Simulation summary

Hf4VS8Te2 [P3m1]; rVV10; cell volume per atom: 24 Å³/atom
CuAgCo$_{4}$ [Amm2]; PET-OMat-S (machine-learned potential); cell volume per atom: 12 Å³/atom
Cu$_{2}$CoBa [R-3m]; r²SCAN; cell volume per atom: 22 Å³/atom
Sc8Au6ZnIn [C2/m]; GGA-PBEsol; cell volume per atom: 19 Å³/atom